[r2SCAN] orthorhombic Hf₁₂Re₅Os₄Au₅ in Cmmm, no. 65 (remark: metallic, and in good metals electrons carry most of the heat): average sound velocity v_m = 2.62 km s⁻¹, fastest elastic wave speed in any crystal direction = 4.46 km s⁻¹, minimum acoustic velocity v_min over all propagation directions = 2.30 km s⁻¹, polycrystalline specific acoustic impedance ρv_L = 76.1 MRayl, Cahill–Watson–Pohl κ_L,min at T = 300 K = 0.69 W m⁻¹ K⁻¹